Computed values

With DD-PBE0 on HSE06 geometries, we obtain for a vacancy of Si next to interstitial O in beta-Si3N4 (P63/m) (charge +3, spin 1/2, about C1 symmetry, nucleus: N with 1 N at 1.36 Å and 2 Si at 1.77 to 1.83 Å, 1.36 Å from the atom with the most spin) an a$_{iso}$(¹⁴N) of 3.05 MHz, a nitrogen-14 anisotropic hyperfine parameter (A∥ − a)/2 of 6.32 MHz, a ¹⁴N nuclear quadrupole coupling constant of 5.79 MHz and a net spin within the atom's Voronoi cell of 0.107 electrons.